Simulation summary

AlSb (F-43m), interstitial P, in the growth that favours it most, with chemical potentials relative to the elements of -0.98 eV for P by r²SCAN+rVV10 with HSE06 band edges (remark: a lower state may be missing; not checked against measurements) => ΔEf(q = +1) with the Fermi energy at the VBM 2.85 eV, ΔEf(q = 0) with the Fermi energy at the VBM 3.51 eV, ΔEf(q = -1) with the Fermi energy at the VBM 4.25 eV, ΔEf(q = -2) with the Fermi energy at the VBM 6.72 eV, ΔEf(q = -3) with the Fermi energy at the VBM 8.63 eV, ΔHf (EF = E_VBM + Eg/2) 3.37 eV
gaseous MoH(CO), name: carbonylhydridomolybdenum by CCSD(T)//ωB97X-D3(BJ) (remark: not checked against measurements) => ionisation energy (vertical) 8.00 eV, IE_ad 7.06 eV
atomic F on AlN(0001) with three NH2 and one NH3 per four top Al atoms, coverage of 1.00 × 10¹⁴ cm⁻² by rev-vdW-DF2//r²SCAN+rVV10 (remark: not checked against measurements; the slab has an unscreened polarization field) => E_ads (negative for stable adsorption) -2.63 eV, adsorption energy relative to ½ F2 -1.45 eV
glassy Ga2O3, Ga atom (bonded to 4 O; 2.73 Å from the defect) at an O vacancy (charge +2; the missing O was bonded to 2 Ga; nearest metals Ga at 2.4 Å, Ga at 2.7 Å, Ga at 3.0 Å, Ga at 3.3 Å and Ga at 3.5 Å) by r²SCAN (remark: not checked against measurements; a learned potential made the glass; without the cell's charged background, about 0.2 eV higher per unit of positive charge; with the core hole its sign may differ) => initial-state Ga 1s core-level shift (CLS) from the mean Ga binding energy in the defect-free film 0.59 eV, initial-state Ga 1s core-level binding energy shift relative to the same atom in the defect-free structure 0.41 eV
bare Cu(111), trichloro(propyl)silane adsorbed, 0.88 nm² cell by RPBE//r²SCAN+rVV10 (remark: not checked against measurements) => adsorption energy for molecular (undissociated) adsorption, negative if favorable 0.52 eV
4H-SiC (P63mc), Co on Si's site, 4H polytype, charge -1, spin 2, on the hexagonal site of Si, about Cs symmetry, nucleus: C with 4 Si at 1.88 to 1.89 Å, 4.75 Å from the atom with the most spin, mean of 3 alike by DD-PBE0 on HSE06 geometries (remark: the ground state is unsure) => A_iso(¹³C) 3.07 MHz, dipolar ¹³C hyperfine coupling constant T (A∥ = a_iso + 2T) 0.62 MHz, net unpaired spin inside the atomic Voronoi polyhedron 0.019 electrons
Br⁺ fragment ion production via e⁻ + NHBr2 → NHBr + Br⁺ + 2e⁻ in the gas phase by CCSD(T)//ωB97X-D3(BJ) (remark: not checked against measurements) => minimum energy thermochemically required for the reaction at 0 K 13.30 eV
B1-phase Ga0.75Sc0.25N with Lu occupying 4.17% of cation sites, relaxed lattice parameters and positions (zero stress), one Ga34Sc12Lu2N48 SQS, no configurational averaging by r²SCAN+rVV10 => effective coordination number of nitrogen 5.9, mean bond distance of N to its bonded neighbours 2.151 angstrom